Calculated properties

TiTaAuC (space group R3m) was studied in DFT (LDA) (remark: doubtful: it includes the strain energy of another functional's geometry), where its formation energy equals -0.61 eV/atom.
InAl2As2Sb (space group P3m1) was studied in PBEsol+D3, where its formation energy equals -0.25 eV/atom.
SSeZn$_2$ (space group P6$_3$mc) was studied in DFT (LDA) (remark: doubtful: it includes the strain energy of another functional's geometry), where its formation energy equals -0.75 eV/atom.
Within r2SCAN+SOC, CaSiSnZn$_2$ (space group I$\bar{4}$m2) is found to have a formation energy of -0.20 eV/atom.
Within SOGGA, Cd2GeSiSb4 (space group I-4) is found to have a formation energy of 0.11 eV/atom.
La$_2$S$_2$Te (space group Immm) was studied in LAK (remark: doubtful: it includes the strain energy of another functional's geometry), where its formation energy equals -2.30 eV/atom.
Within r2SCAN+D3(BJ), BeTe$_4$Zn$_3$ (space group I$\bar{4}$2m) (remark: doubtful: it includes the strain energy of another functional's geometry) is found to have a formation energy of -0.50 eV/atom.
Within DFT (r2SCAN), Ag2SnTeO6 (space group R3) is found to have a formation energy of -1.03 eV/atom.
Within DFT (r2SCAN), Au$_2$Ge$_2$TiY (space group P3m1) is found to have a formation energy of -0.63 eV/atom.
Within hybrid DFT (HSE06), IrCo2Al2Ga (space group I4/mmm) (remark: doubtful) is found to have a formation energy of -0.59 eV/atom.
Rb2SrSn2Se4 (space group C2/m) was studied in DFT (PBEsol), where its formation energy equals -1.06 eV/atom.
TaW2 (space group Fd-3m) was studied in SOGGA, where its formation energy equals 0.09 eV/atom.